[DFT-r2SCAN] VMnPbO5 [Pbam, orthorhombic]: bulk modulus B = 121 GPa
[DFT-r2SCAN] Y5SeS4 [I4/m]: bulk modulus B = 96 GPa
[DFT-PBEsol] BaZnBO3F [P-6, hexagonal]: bulk modulus B = 91 GPa
[r²SCAN+rVV10] wurtzite-derived Zn2PN3: bulk modulus B = 200 GPa
[r²SCAN+U] 2H-barium manganite [P63/mmc, hexagonal]: bulk modulus B = 93 GPa
[DFT-r2SCAN] Al4Ga4OsRu3 [P3212, trigonal]: bulk modulus B = 190 GPa
[DFT-r2SCAN] RbCs2H3 [P-3m1, trigonal]: bulk modulus B = 14 GPa
[r²SCAN+rVV10] chalcopyrite InGaP2 [I-42d]: bulk modulus B = 80 GPa
[r²SCAN+rVV10] GaInSe3 [Cc, monoclinic]: bulk modulus B = 34 GPa
[r²SCAN+rVV10] Tl4GaSi3Te9 [R-3m]: bulk modulus B = 15 GPa
[DFT (LDA)] Hf3ScN4 [P4/nmm, tetragonal]: bulk modulus B = 284 GPa
[DFT-PBEsol] Pd4La5S [Immm, orthorhombic]: bulk modulus B = 75 GPa
[DFT-r2SCAN] GaSi2P [R3m, rhombohedral]: bulk modulus B = 90 GPa
[r²SCAN+rVV10] SnSr3I2 [C2/c, monoclinic]: bulk modulus B = 23 GPa
[DFT-r2SCAN] Li3Mn3Sn2 [C2/m]: bulk modulus B = 50 GPa
[DFT-r2SCAN] Ta2Dy2Pb3BaO12 [P21, monoclinic]: bulk modulus B = 118 GPa
[DFT-r2SCAN] Ta2CdN4 [Fd-3m, cubic]: bulk modulus B = 218 GPa
[DFT-r2SCAN] Ba2Sn [Fm-3m]: bulk modulus B = 21 GPa
[r²SCAN+rVV10] Lu2PtC [Cmcm]: bulk modulus B = 129 GPa
[DFT-r2SCAN] Ti2Nb3Co4CuGe4Si [I-4m2]: bulk modulus B = 177 GPa
[DFT-r2SCAN] Re6Cu3LiTe3Se6S2 [R-3c, rhombohedral]: bulk modulus B = 41 GPa
[r²SCAN+rVV10] ScPd2Au [P4/mmm]: bulk modulus B = 168 GPa
[DFT-r2SCAN] Al4GaZn3 [R-3m, rhombohedral]: bulk modulus B = 86 GPa
[DFT-PBEsol] CePbTeO6 [P212121, orthorhombic]: bulk modulus B = 116 GPa
[DFT-r2SCAN] U4PdGa12 [Im-3m]: bulk modulus B = 95 GPa
[r²SCAN+D4] Sb4Te3 [R-3m]: bulk modulus B = 32 GPa
[DFT-r2SCAN] ErHgSn [P63/mmc]: bulk modulus B = 69 GPa
[DFT-r2SCAN] LiGa2Al4SnAs7 [R3m]: bulk modulus B = 58 GPa
[DFT-r2SCAN] Y2Sc4Si6O21 [P21/c]: bulk modulus B = 152 GPa
[DFT-r2SCAN] AlInF6 [R-3, rhombohedral]: bulk modulus B = 30 GPa
[r²SCAN+rVV10] InSbSi2Te6 [R3]: bulk modulus B = 25 GPa
[DFT-r2SCAN] CsInTeO3BrCl [P21/c, monoclinic]: bulk modulus B = 19 GPa